## Ta2CN in P-6m2, neutral B interstitial, 32-atom cell
revTPSS results
density of electronic states g(E) within roughly 0.4 eV on either side of the Fermi level: 0.389 states/eV per atom

## NbMo2Pt in P42/mmc
GGA-PBEsol results
density of electronic states g(E) within roughly 0.4 eV on either side of the Fermi level: 1.106 states/eV per atom

## Ba$_{2}$Zn$_{3}$In$_{4}$Sn in P$\bar{4}$m2, neutral Zn vacancy (5-fold site), 30-atom supercell
HSE06 results
density of electronic states g(E) within roughly 0.4 eV on either side of the Fermi level: 0.358 states/eV per atom

## Sr$_{5}$Ag$_{3}$ in Fmmm, neutral Sr interstitial, 32-atom supercell
r²SCAN results
density of electronic states g(E) within roughly 0.4 eV on either side of the Fermi level: 0.711 states/eV per atom

## TiNi3Si8 in C2/m, As substituting for Si (site 2 of 4), 1 in 24
HSE06 results
density of electronic states g(E) within roughly 0.4 eV on either side of the Fermi level: 0.291 states/eV per atom

## NbPt$_{2}$Se$_{3}$Te$_{3}$ in Cm
HLE17 results
density of electronic states g(E) within roughly 0.4 eV on either side of the Fermi level: 0.594 states/eV per atom

## Mg$_{2}$NiCu in Fm$\bar{3}$m, Au dopant on a Cu site, on 1 of 8 sublattice sites
r²SCAN results
density of electronic states g(E) within roughly 0.4 eV on either side of the Fermi level: 0.427 states/eV per atom

## CrPt$_{6}$In in P4/mmm, Cu dopant on a Cr site, on 1 of 4 sublattice sites
r²SCAN results
density of electronic states g(E) within roughly 0.4 eV on either side of the Fermi level: 0.865 states/eV per atom
degree of spin polarisation around E$_{F}$: 25.76 %
largest local magnetic moment (spin contribution): 3.094 μB

## Hf$_{2}$TiC$_{3}$ in P$\bar{3}$m1, B dopant on a C site (site 3 of 4), on 1 of 24 sublattice sites
GGA-PBEsol results
density of electronic states g(E) within roughly 0.4 eV on either side of the Fermi level: 0.172 states/eV per atom

## La2Ni3P4 in P-4m2, neutral La vacancy, 36-atom cell
LDA results
density of electronic states g(E) within roughly 0.4 eV on either side of the Fermi level: 0.481 states/eV per atom

## Be12Au in I4/mmm, Li substituting for Au, 1 in 4
N12 results
density of electronic states g(E) within roughly 0.4 eV on either side of the Fermi level: 0.241 states/eV per atom

## RuAgO$_{4}$ in C2/c, neutral Ru vacancy, 24-atom supercell
AM05 results
remark: doubtful: the average over energy may be far from the value at the Fermi level itself, and can even change the other way
density of electronic states g(E) within roughly 0.4 eV on either side of the Fermi level: 0.590 states/eV per atom